Simulation summary

InAlZr4 (#38)
functional: MACE-MPA-0 (machine-learned potential)
elastic Debye temperature: 330.1 K

Fe4EuSb12 (#204), substitutional chromium impurity at the iron site, sublattice concentration 1/8
functional: DFT (PBEsol)
remark: not the ground state; doubtful: the cells may be in different spin or electronic states, so their differences needn't come from the stated change
density of states within about 0.4 eV of the Fermi level: 0.871 states/eV per atom
spin polarisation near the Fermi level: 45.07 %
net spin moment of the cell: 14.09 μB

Al6P3As2Sb (#8), neutral aluminum vacancy (site 1 of 6), 36 atoms/cell
functional: DFT (PBEsol)
remark: doubtful: the moment doesn't fit the electron count, so bands are partly filled on this k-mesh
net spin moment of the cell: 0.667 μB
largest spin moment on one atom: 0.081 μB

PtBa4P, (001) thin film, thickness ≈ 10 Å, indices referred to the ordered cell
functional: DFT (PBEsol)
lattice constant a: 9.139 Å
lattice constant b: 18.44 Å
mean distance to the nearest neighbour: 3.046 Å
height between the outermost atoms: 6.747 Å

Ni2Pt2Ir3RuSi8 (#8)
functional: r2SCAN meta-GGA
mean distance from Ir to its 6 nearest neighbours: 2.485 Å
mean distance from Ru to its 6 nearest neighbours: 2.460 Å

GaCrSe3 (#11), 2D form, 1-layer
functional: rVV10
formation energy: -0.41 eV/atom

VMo3Se7Te (#8), 2D form, 2-layer stack
functional: r2SCAN+D3(BJ)
density of states within about 0.2 eV of the Fermi level: 0.445 states/eV per atom

TaNa2RbSe4 (100) (#121), d_slab = 15.1 Å
functional: HSE06 hybrid DFT
theoretical smallest direct gap: 2.816 eV

NiTiSi2 (#129)
functional: r2SCAN meta-GGA
lattice constant a: 3.575 Å
lattice constant c: 8.285 Å
density: 5.105 g/cm³
mean distance to the nearest neighbour: 2.440 Å
shortest distance between two atoms: 2.301 Å

Ru4Zr5Sc (#123)
functional: DFT (PBEsol)
density of states within about 0.4 eV of the Fermi level: 0.771 states/eV per atom

stannite-type HgCu2GeS4, substitutional selenium impurity at the copper site, sublattice concentration 1/8
functional: DFT (PBEsol)
remark: doubtful
net spin moment of the cell: 0.333 μB
largest spin moment on one atom: 0.071 μB

Ag3NaS2 (#227), neutral silver on the sodium site, 24-atom supercell, referenced to the pure elements
functional: AM05
remark: doubtful: it includes the strain energy of another functional's geometry
formation energy: 2.19 eV

Ag2BrI (#186)
functional: GLLB-SC
theoretical smallest direct gap: 2.208 eV

ZrI2, substitutional chlorine impurity at the iodine site (site 1 of 2) in a sheet, sublattice concentration 1/24
functional: HISS
remark: doubtful: the step to a band edge, which was taken from another method's bands, may not hold here
theoretical widest gap near the Fermi level: 0.824 eV
theoretical gap between filled and empty levels: 0.824 eV

Sn2Cu2PtNiSc2 (#115)
functional: r2SCAN meta-GGA
refractive index at 193 nm: 1.549
extinction coefficient at 193 nm: 2.442

Mn3Ti3Sc2P4 (#25)
functional: r2SCAN meta-GGA
remark: doubtful
magnetic moment: 0.55 μB/atom

IrF3 (11-20) (#167), d_slab = 9.9 Å
functional: r2SCAN+SOC
ionization potential: 6.62 eV

Mg3Zn3S4Se2 (P3m1)
functional: r2SCAN meta-GGA
formation energy: -1.25 eV/atom

InSc2Y3N6 (010) (#65), d_slab = 14.2 Å
functional: HSEsol
ionization potential: 3.96 eV

HfRhNi4 (F-43m), Au substituting for Rh, 1 in 4
functional: mBEEF
density of states within about 0.4 eV of the Fermi level: 0.954 states/eV per atom

AlB2-type YB2 (P6/mmm), (10-11) surface, 11.4 Å film
functional: r2SCAN+D3(BJ)
surface energy: 2.10 J/m2

AuCuAg7 (#8)
functional: r2SCAN meta-GGA
bulk modulus: 111 GPa

D022 TiAl3 (I4/mmm), Au substituting for Al (site 1 of 2), 1 in 27
functional: r2SCAN meta-GGA
substitution energy: 0.77 eV

Pb5STe4 (#12)
functional: PET-MAD-S 1.6 (machine-learned potential)
remark: without LO-TO splitting
highest zone-center phonon: 152 cm-1